Simulation summary

| compound | space group | functional | remark | result |
|---|---|---|---|---|
| BaTiAs2O8 | P-3m1 | PET-OMAD-S (machine-learned potential) | - | bulk elastic modulus 66 GPa |
| NaIn2Cl3 | Immm | PBEsol | without LO-TO splitting | ω_max(Γ) 176 cm^-1 |